Calculations on a neutral Ir antisite on the Ga site (Ir_Ga) (10-fold site) in ScIr2Ga4 in R-3m, rhombohedral (49-atom simulation cell) with DFT (LDA) yield a DOS near EF (about ±0.4 eV) of 0.447 states/eV per atom.

Calculations on Mo2CrWMn2Al2 in P-4m2, tetragonal with DFT-r2SCAN (remark: doubtful) yield a magnetization M of 1.01 μB per atom.

With DFT-PBEsol, we obtain for a neutral Y monovacancy (V_Y) (next to 3 P and 3 Te) in Y8ZnP3Te4 in R-3m, rhombohedral (32-atom simulation cell, with respect to the elemental phases) an E_form of 3.63 eV.

Calculations on a neutral Sr-on-Ca antisite in Sr3Ca2Sb3 in P63/mcm (32-atom cell) with r2SCAN-L yield a DOS near EF (about ±0.4 eV) of 0.292 states/eV per atom.

Calculations on the (11-20) Ir2RhCo3 surface in P3m1, trigonal (6.6 Å slab) with DFT-r2SCAN yield an E_surf of 2.54 J/m2.

Calculations on Ni substituting for Cd in Ag2CdSiS4 in Pmn21 (1 in 4) with DFT-r2SCAN yield a calculated energy of the lowest unoccupied state relative to the highest occupied state of 0.588 eV.

Calculations on the (100) surface of Pt3Si in Pnma (8.3 Å film) with DFT-PBEsol yield an E_surf of 1.97 J/m2.

Calculations on Ba2CuAg3O4 in C2/m with MS2 (remark: doubtful: it includes the strain energy of another functional's geometry) yield a mixing enthalpy with respect to I41/amd BaCu2O2 and I41/amd BaAg2O2 of -3.299 meV/atom.